Computed values

[DFT-r2SCAN] monoclinic La5Ni2 (312) surface in C2/c, No. 15, no spin: E_surf = 0.81 J/m^2
[DFT-r2SCAN] Be3In2O4 in P-4m2: total magnetic moment per atom = 0.00 μ_B/atom
[DFT-r2SCAN] rhombohedral Zr5FeAu2 in R-3m, No. 166: total magnetic moment per atom = 0.21 μ_B/atom
[DFT-r2SCAN] La2PtO5 in C2/c: total magnetic moment per atom = 0.00 μ_B/atom